{"compound": "NiPd3Zn12", "space_group": "P4/mmm", "method": "r2SCAN meta-GGA", "Ni–Zn nearest-neighbor distance [Å]": 2.59, "nearest-neighbour Zn–Zn distance [Å]": 2.59, "Pd–Zn nearest-neighbor distance [Å]": 2.68}